Computed values

* TaMoC2 in P-6m2, #187, +4.5% shear, axes [0001] and [11-20]: PBEsol+DMFT largest long-lived d-shell local moment in the paramagnetic state 0.086 Bohr magnetons, largest unscreened (instantaneous) d-shell local moment 1.706 Bohr magnetons, quasi-particle mass in units of the bare band mass 1.024
* Sc4Co2Sn5 in C2/m, #12: PBEsol+DMFT largest long-lived d-shell local moment in the paramagnetic state 0.216 Bohr magnetons, largest unscreened (instantaneous) d-shell local moment 1.380 Bohr magnetons, quasi-particle mass in units of the bare band mass 1.191
* Fe2CoMn3 in P2/m, #10: PBEsol+DMFT largest long-lived d-shell local moment in the paramagnetic state 0.873 Bohr magnetons, largest unscreened (instantaneous) d-shell local moment 2.212 Bohr magnetons, quasi-particle mass in units of the bare band mass 1.871
* Fe6NiPtN2 in P4/mmm, #123, P4/mmm configuration, 67% heteroatomic pairs: PBEsol+DMFT largest long-lived d-shell local moment in the paramagnetic state 1.921 Bohr magnetons, largest unscreened (instantaneous) d-shell local moment 2.450 Bohr magnetons, quasi-particle mass in units of the bare band mass 4.188
* Hf3VS2Se6 in P3m1, #156: PBEsol+DMFT largest long-lived d-shell local moment in the paramagnetic state 1.194 Bohr magnetons, largest unscreened (instantaneous) d-shell local moment 2.033 Bohr magnetons, quasi-particle mass in units of the bare band mass 2.098
* CrTe in I-4m2: PBEsol+DMFT (remark: not the ground state) largest long-lived d-shell local moment in the paramagnetic state 4.094 Bohr magnetons, largest unscreened (instantaneous) d-shell local moment 4.206 Bohr magnetons
* Zn4CoIr7 in C2: PBEsol+DMFT largest long-lived d-shell local moment in the paramagnetic state 0.787 Bohr magnetons, largest unscreened (instantaneous) d-shell local moment 1.582 Bohr magnetons, quasi-particle mass in units of the bare band mass 1.332
* BaSrNiSbO6 in F-43m, #216, +2% equibiaxial strain in (001), other strain components zero: PBEsol+DMFT largest long-lived d-shell local moment in the paramagnetic state 0.744 Bohr magnetons, largest unscreened (instantaneous) d-shell local moment 1.418 Bohr magnetons, quasi-particle mass in units of the bare band mass 2.652
* FeCoPd6 in P4/mmm, #123, -1.5% isotropic strain within the (001) plane: PBEsol+DMFT largest long-lived d-shell local moment in the paramagnetic state 3.000 Bohr magnetons, largest unscreened (instantaneous) d-shell local moment 3.113 Bohr magnetons
* B2 iron monoaluminide, +1.5% shear, axes [001] and [110]: PBEsol+DMFT largest long-lived d-shell local moment in the paramagnetic state 0.588 Bohr magnetons, largest unscreened (instantaneous) d-shell local moment 1.730 Bohr magnetons, quasi-particle mass in units of the bare band mass 1.732
* Fe3Ir in P4/mmm, #123, +3.6% equibiaxial strain in (001), other strain components zero: PBEsol+DMFT largest long-lived d-shell local moment in the paramagnetic state 2.447 Bohr magnetons, largest unscreened (instantaneous) d-shell local moment 2.714 Bohr magnetons
* Ru2Co11NiZn2 in I4/mmm, #139, +1% isotropic strain within the (001) plane: PBEsol+DMFT largest long-lived d-shell local moment in the paramagnetic state 0.928 Bohr magnetons, largest unscreened (instantaneous) d-shell local moment 1.606 Bohr magnetons, quasi-particle mass in units of the bare band mass 2.112
* VSn2PtS8 in P2/m, #10: PBEsol+DMFT largest long-lived d-shell local moment in the paramagnetic state 1.023 Bohr magnetons, largest unscreened (instantaneous) d-shell local moment 1.934 Bohr magnetons, quasi-particle mass in units of the bare band mass 2.094
* CoPtPd2 in I-4m2, on the lattice of CoPtNi2: PBEsol+DMFT largest long-lived d-shell local moment in the paramagnetic state 1.296 Bohr magnetons, largest unscreened (instantaneous) d-shell local moment 1.769 Bohr magnetons, quasi-particle mass in units of the bare band mass 2.291
* Ta6FeAl2 in P-62m, #189, with the lattice vectors of Zr6FeAl2: PBEsol+DMFT largest long-lived d-shell local moment in the paramagnetic state 0.254 Bohr magnetons, largest unscreened (instantaneous) d-shell local moment 1.776 Bohr magnetons, quasi-particle mass in units of the bare band mass 1.065
* Ti3GeO in Cmcm, #63, with the lattice vectors of Zr3GeO: PBEsol+DMFT largest long-lived d-shell local moment in the paramagnetic state 0.261 Bohr magnetons, largest unscreened (instantaneous) d-shell local moment 1.665 Bohr magnetons, quasi-particle mass in units of the bare band mass 1.374